Calculated properties

HSE06 hybrid DFT gives Hf3Co2Cu3 (space group P-62m) (remark: doubtful: it includes the strain energy of another functional's geometry) an E_f of -0.09 eV/atom.
DFT-LDA gives VPt2S3Se3 (space group Cm, No. 8) a largest on-site spin moment of 0.979 μB.
r2SCAN+rVV10 predicts that Sr3Fe2O4I2 (space group I4/mmm, No. 139) has a total magnetic moment per atom of 0.70 μ_B/atom.
mBEEF gives 87R-SiC (space group R3m, No. 160) (+2.4% isotropic strain within the (0001) plane) a computed minimum vertical band gap of 3.583 eV. When unstrained SiC (3C, F-43m) is measured, the smallest direct gap is 6.0 eV (298 K).
PET-OMAD-S+D3(BJ) (machine-learned potential) gives Cs2TlAlCl6 (space group Fm-3m, No. 225) (fixed Cs2TlRhCl6 cell) a B0 of 34 GPa.
r2SCAN meta-GGA gives RuNb3 (space group P21/m, No. 11) a density of electronic states g(E) within roughly 0.2 eV on either side of the Fermi level of 0.624 states/eV per atom.
r2SCAN meta-GGA gives CaSb2VO6 (space group R3, No. 146) a largest on-site spin moment of 1.000 μB.
rVV10 gives C18H12 (space group C2/c, No. 15) (under an applied pressure of 0.5 GPa) an electron effective mass m* of 1.19 mₑ.
GW (G0W0@r2SCAN) gives CsGaCdCl6 (space group P312, No. 149) a computed minimum vertical band gap of 6.521 eV.
r2SCAN-L predicts that ordered In0.25Al0.75As (space group I4/mmm, No. 139) has an atomic volume of 19.7 A^3/atom.
r2SCAN-L gives ordered Sn0.125Ge0.125Si0.75 (space group I-4, No. 82) (+1.2% isotropic strain within the (100) plane) an electron effective mass m* of 0.28 mₑ.
optPBE-vdW gives C6H9AlF3NO (space group P21/c, No. 14) a computed energy band gap of 3.71 eV.